Simulation summary

a-Ga-Zn-O (cation ratio Ga:Zn = 2:1), O atom (bonded to 2 Ga and 1 Zn at 1.81 to 2.01 Å), non-defective cell, melt-quench realization 3 / r2SCAN meta-GGA (remark: such values missed their lab check; a learned potential made the glass) / ¹⁷O quadrupolar coupling constant C_Q 5.57 MHz / asymmetry parameter η of the electric field gradient tensor 0.38
a-Ga-Zn-O (cation ratio Ga:Zn = 5:1), O atom (bonded to 2 Ga and 1 Zn; 3.62 Å from the defect) at interstitial H (charge -1; as a hydroxyl; nearest metals Ga at 2.3 Å, Ga at 2.4 Å, Ga at 2.6 Å, Ga at 2.7 Å and Zn at 3.1 Å) / HSE06 on r2SCAN geometries (remark: such values missed their lab check; a learned potential made the glass; metals trap two of the electrons) / ¹⁷O quadrupolar coupling constant C_Q 5.41 MHz
non-crystalline Ga₂O₃, O atom (bonded to 3 Ga; 2.50 Å from the defect) at interstitial H (charge -1; as H on metal; nearest metals Ga at 1.7 Å, Ga at 1.8 Å, Ga at 2.6 Å, Ga at 2.9 Å and Ga at 3.2 Å) / r2SCAN meta-GGA (remark: such values missed their lab check; a learned potential made the glass; usually not the lowest form at this charge) / ¹⁷O quadrupolar coupling constant C_Q 5.83 MHz / asymmetry parameter η of the electric field gradient tensor 0.74
a-In-Zn-O (cation ratio In:Zn = 1:2), O atom (bonded to 4 Zn at 1.92 to 1.98 Å), non-defective cell, melt-quench realization 3 / r2SCAN meta-GGA (remark: such values missed their lab check; a learned potential made the glass) / ¹⁷O quadrupolar coupling constant C_Q -3.37 MHz / asymmetry parameter η of the electric field gradient tensor 0.52
a-Ga-Zn-O (cation ratio Ga:Zn = 1:1), O atom (bonded to 2 Ga and 1 Zn; to 2 Ga and 2 Zn without the defect; 3.48 Å from the defect) at an O vacancy holding one H (charge -1; as H on metal; the missing O was bonded to 2 Ga and 1 Zn; nearest metals Ga at 1.8 Å, Ga at 1.8 Å, Zn at 2.4 Å, Zn at 3.0 Å and Zn at 3.3 Å) / r2SCAN meta-GGA (remark: such values missed their lab check; a learned potential made the glass; metals trap two of the electrons) / ¹⁷O quadrupolar coupling constant C_Q 5.17 MHz / asymmetry parameter η of the electric field gradient tensor 0.45
amorphous In-Ga-Zn oxide (In:Ga:Zn = 3:1:1), O atom (bonded to 3 In and 1 Ga; 3.20 Å from the defect) at an O vacancy holding two H (charge 0; as two H on metals; the missing O was bonded to 1 In and 2 Ga; nearest metals Ga at 2.0 Å, Ga at 2.2 Å, In at 2.7 Å, In at 3.4 Å and In at 3.6 Å) / HSE06 on r2SCAN geometries (remark: such values missed their lab check; a learned potential made the glass) / ¹⁷O quadrupolar coupling constant C_Q 4.12 MHz
non-crystalline In–Ga–Zn oxide with [In]:[Ga]:[Zn] = 3:2:1, O atom (bonded to 1 In, 2 Ga and 1 Zn; 2.46 Å from the defect) at an O vacancy holding one H (charge -1; as H on metal; the missing O was bonded to 2 In, 1 Ga and 1 Zn; nearest metals Ga at 1.9 Å, Zn at 2.1 Å, In at 2.2 Å, In at 2.4 Å and In at 3.6 Å) / r2SCAN meta-GGA (remark: such values missed their lab check; a learned potential made the glass; it may ionize in a larger cell; metals trap two of the electrons, and in HSE06 such forms are almost never as stable as charge +1) / ¹⁷O quadrupolar coupling constant C_Q -2.25 MHz / asymmetry parameter η of the electric field gradient tensor 0.78
amorphous In-Ga oxide (In:Ga = 1:5), O atom (bonded to 1 In and 2 Ga; 2.66 Å from the defect) at an O vacancy holding two H (charge 0; as two H on metals; the missing O was bonded to 1 In and 2 Ga; nearest metals Ga at 2.0 Å, In at 2.0 Å, Ga at 2.4 Å, Ga at 3.0 Å and Ga at 3.2 Å) / LAK on r2SCAN geometries (remark: such values missed their lab check; a learned potential made the glass) / ¹⁷O quadrupolar coupling constant C_Q 4.31 MHz
a-In-Ga-O (cation ratio In:Ga = 3:1), O atom (bonded to 1 In and 2 Ga; 3.09 Å from the defect) at an O vacancy holding one H (charge -1; as H on metal; the missing O was bonded to 4 In; nearest metals In at 1.7 Å, In at 2.3 Å, In at 2.4 Å, In at 2.7 Å and In at 3.2 Å) / r2SCAN meta-GGA (remark: such values missed their lab check; a learned potential made the glass; it may ionize in a larger cell; metals trap two of the electrons, and in HSE06 such forms are almost never as stable as charge +1) / ¹⁷O quadrupolar coupling constant C_Q 5.05 MHz / asymmetry parameter η of the electric field gradient tensor 0.20
non-crystalline InGaZnO₄, O atom (neighbours In at 2.07 Å (which has 5 O), Zn at 2.08 Å (4 O), In at 2.12 Å (5 O); 2.0 Å from the defect) at an O vacancy with one H 3.5 Å away (charge -1; as H on metal; the missing O was bonded to 3 In and 1 Zn; the metals nearest to the vacant site are Zn at 1.5 Å, Zn at 1.7 Å, Zn at 1.8 Å, Zn at 2.4 Å and Zn at 3.2 Å) / HSE06 on r2SCAN geometries (remark: such values missed their lab check; a learned potential made the glass; metals trap two of the electrons, and in HSE06 such forms are almost never as stable as charge +1; includes a lasting rearrangement of the glass; the sign means little, as η is near 1) / ¹⁷O quadrupolar coupling constant C_Q -2.46 MHz / asymmetry parameter η of the electric field gradient tensor 0.92
a-In-Ga-O (cation ratio In:Ga = 1:2), O atom (bonded to 1 In and 2 Ga; 3.73 Å from the defect) at interstitial H (charge -1; as a hydroxyl; nearest metals Ga at 2.4 Å, Ga at 2.5 Å, Ga at 2.8 Å, In at 2.9 Å and In at 3.2 Å) / LAK on r2SCAN geometries (remark: such values missed their lab check; a learned potential made the glass; metals trap two of the electrons, and in HSE06 such forms are almost never as stable as charge +1; includes a lasting rearrangement of the glass) / ¹⁷O quadrupolar coupling constant C_Q 4.48 MHz
non-crystalline In–Ga–Zn oxide with [In]:[Ga]:[Zn] = 2:3:1, O atom (bonded to 3 In and 1 Zn at 1.94 to 2.26 Å), non-defective cell, melt-quench realization 3 / HSE06 on r2SCAN geometries (remark: such values missed their lab check; a learned potential made the glass) / ¹⁷O quadrupolar coupling constant C_Q -0.93 MHz
amorphous In-Zn oxide (In:Zn = 1:3), O atom (bonded to 4 Zn; 3.59 Å from the defect) at an O vacancy (charge +2; the missing O was bonded to 2 In and 2 Zn; nearest metals In at 2.4 Å, In at 2.5 Å, Zn at 2.5 Å, Zn at 2.9 Å and Zn at 2.9 Å) / HSE06 on r2SCAN geometries (remark: such values missed their lab check; a learned potential made the glass) / ¹⁷O quadrupolar coupling constant C_Q 1.72 MHz
non-crystalline In–Ga–Zn oxide with [In]:[Ga]:[Zn] = 1:4:1, O atom (bonded to 2 Ga and 1 Zn; 2.91 Å from the defect) at an O vacancy holding two H (charge 0; as two H on metals; the missing O was bonded to 3 Ga; nearest metals Ga at 2.1 Å, Ga at 2.3 Å, Ga at 2.9 Å, Zn at 3.0 Å and Ga at 3.2 Å) / HSE06 on r2SCAN geometries (remark: such values missed their lab check; a learned potential made the glass; includes a lasting rearrangement of the glass) / ¹⁷O quadrupolar coupling constant C_Q 4.88 MHz
a-In-Ga-O (cation ratio In:Ga = 1:1), O atom (bonded to 2 In and 1 Ga at 1.77 to 2.15 Å), non-defective cell, melt-quench realization 5 / r2SCAN meta-GGA (remark: such values missed their lab check; a learned potential made the glass) / ¹⁷O quadrupolar coupling constant C_Q 5.57 MHz / asymmetry parameter η of the electric field gradient tensor 0.32
a-Ga-Zn-O (cation ratio Ga:Zn = 1:5), O atom (of a hydroxyl; neighbours Zn at 1.97 Å (which has 4 O), Zn at 1.98 Å (4 O), Zn at 2.46 Å (5 O); H at 0.971 Å; 0.97 Å from the defect) at interstitial H (charge +1; as a hydroxyl; nearest metals Zn at 2.3 Å, Zn at 2.3 Å, Zn at 2.5 Å, Zn at 2.6 Å and Zn at 2.6 Å) / HSE06 on r2SCAN geometries (remark: such values missed their lab check; a learned potential made the glass) / ¹⁷O quadrupolar coupling constant C_Q -5.98 MHz / asymmetry parameter η of the electric field gradient tensor 0.83
non-crystalline In–Ga–Zn oxide with [In]:[Ga]:[Zn] = 2:1:3, O atom (bonded to 3 Zn at 1.89 to 1.91 Å), non-defective cell, melt-quench realization 7 / HSE06 on r2SCAN geometries (remark: such values missed their lab check; a learned potential made the glass) / ¹⁷O quadrupolar coupling constant C_Q 4.60 MHz
a-In-Zn-O (cation ratio In:Zn = 2:1), O atom (bonded to 2 In and 2 Zn; 3.86 Å from the defect) at interstitial H (charge -1; as a hydroxyl; nearest metals In at 2.5 Å, Zn at 2.5 Å, In at 2.6 Å, In at 2.7 Å and In at 3.0 Å) / r2SCAN meta-GGA (remark: such values missed their lab check; a learned potential made the glass; it may ionize in a larger cell; metals trap two of the electrons, and in HSE06 such forms are almost never as stable as charge +1) / ¹⁷O quadrupolar coupling constant C_Q -3.01 MHz / asymmetry parameter η of the electric field gradient tensor 0.07
a-In-Ga-O (cation ratio In:Ga = 2:1), O atom (bonded to 3 In and 1 Ga; 3.68 Å from the defect) at interstitial H (charge -1; as a hydroxyl; nearest metals Ga at 2.4 Å, In at 2.5 Å, In at 2.7 Å, In at 2.9 Å and In at 3.0 Å) / LAK on r2SCAN geometries (remark: such values missed their lab check; a learned potential made the glass; the structure isn't a minimum in HSE06; it may ionize in a larger cell; metals trap two of the electrons, and in HSE06 such forms are almost never as stable as charge +1) / ¹⁷O quadrupolar coupling constant C_Q 1.88 MHz
non-crystalline In–Ga–Zn oxide with [In]:[Ga]:[Zn] = 5:1:6, O atom (bonded to 2 In and 1 Zn; 3.00 Å from the defect) at interstitial H (charge -1; as a hydroxyl; nearest metals Zn at 2.6 Å, In at 2.7 Å, Ga at 2.8 Å, Zn at 2.8 Å and In at 2.8 Å) / LAK on r2SCAN geometries (remark: such values missed their lab check; a learned potential made the glass; it may ionize in a larger cell; metals trap two of the electrons, and in HSE06 such forms are almost never as stable as charge +1) / ¹⁷O quadrupolar coupling constant C_Q 2.86 MHz
non-crystalline In₂O₃, O atom (bonded to 3 In at 2.03 to 2.09 Å), non-defective cell, melt-quench realization 7 / r2SCAN meta-GGA (remark: such values missed their lab check; a learned potential made the glass; the sign means little, as η is near 1) / ¹⁷O quadrupolar coupling constant C_Q 4.56 MHz / asymmetry parameter η of the electric field gradient tensor 0.91
non-crystalline In–Ga–Zn oxide with [In]:[Ga]:[Zn] = 4:1:1, O atom (of a hydroxyl; neighbours In at 2.20 Å (which has 6 O), In at 2.32 Å (6 O); H at 0.980 Å; 0.98 Å from the defect) at interstitial H (charge -1; as a hydroxyl; nearest metals In at 2.5 Å, In at 2.7 Å, In at 2.8 Å, In at 3.2 Å and In at 3.3 Å) / r2SCAN meta-GGA (remark: such values missed their lab check; a learned potential made the glass; metals trap two of the electrons, and in HSE06 such forms are almost never as stable as charge +1; includes a lasting rearrangement of the glass) / ¹⁷O quadrupolar coupling constant C_Q 6.22 MHz / asymmetry parameter η of the electric field gradient tensor 0.62
a-In-Zn-O (cation ratio In:Zn = 5:1), O atom (bonded to 4 In at 2.12 to 2.25 Å), non-defective cell, melt-quench realization 6 / HSE06 on r2SCAN geometries (remark: such values missed their lab check; a learned potential made the glass; the sign means little, as η is near 1) / ¹⁷O quadrupolar coupling constant C_Q 1.35 MHz
a-Ga-Zn-O (cation ratio Ga:Zn = 1:2), O atom (bonded to 1 Ga and 3 Zn; 2.90 Å from the defect) at interstitial H (charge -1; as a hydroxyl; nearest metals Zn at 2.4 Å, Zn at 2.4 Å, Ga at 2.5 Å, Zn at 2.9 Å and Zn at 3.1 Å) / HSE06 on r2SCAN geometries (remark: such values missed their lab check; a learned potential made the glass; metals trap two of the electrons, and in HSE06 such forms are almost never as stable as charge +1; includes a lasting rearrangement of the glass; the sign means little, as η is near 1) / ¹⁷O quadrupolar coupling constant C_Q -3.21 MHz
amorphous In-Ga-Zn oxide (In:Ga:Zn = 1:3:6), O atom (bonded to 1 Ga and 3 Zn; 3.00 Å from the defect) at an O vacancy holding one H (charge +1; as H on metal; the missing O was bonded to 1 Ga and 2 Zn; nearest metals Zn at 1.8 Å, Ga at 1.8 Å, Ga at 2.8 Å, Zn at 2.9 Å and Zn at 3.4 Å) / LAK on r2SCAN geometries (remark: such values missed their lab check; a learned potential made the glass; the sign means little, as η is near 1) / ¹⁷O quadrupolar coupling constant C_Q -3.01 MHz
a-In-Zn-O (cation ratio In:Zn = 1:1), O atom (bonded to 2 In and 2 Zn; 3.33 Å from the defect) at an O vacancy (charge +2; the missing O was bonded to 2 In and 2 Zn; nearest metals Zn at 2.4 Å, In at 2.5 Å, Zn at 2.7 Å, In at 2.8 Å and Zn at 2.9 Å) / HSE06 on r2SCAN geometries (remark: such values missed their lab check; a learned potential made the glass) / ¹⁷O quadrupolar coupling constant C_Q -2.76 MHz